Calculated properties

| Crystal | Case | Functional | Remark | log10 of the Mo(110)/Si3N4 uptake rate ratio at 150 °C | log10 of the Mo(110)/Si3N4 uptake rate ratio at 250 °C | log10 of the Mo(110)/Si3N4 uptake rate ratio at 350 °C |
|---|---|---|---|---|---|---|
| bare Mo(110) versus amorphous Si3N4 with 4.3 NH2 and 4.3 NH per nm² | initial uptake of Mo(CO)6 after the inhibitor pyridine (100 Pa; a full layer wherever it stays), precursor at 10 Pa | transition-state theory on optB88-vdW//r2SCAN+rVV10 (no better than guessing on published processes) | r2SCAN+rVV10 missed its lab check on sticking probabilities; first steps on ideal surfaces, not a film's selectivity; one patch of a glass that a learned potential made; the slab has a lower form; this approach missed its lab check on selectivity; uptake on Mo(110) is rough | -34.0 | -28.1 | -24.1 |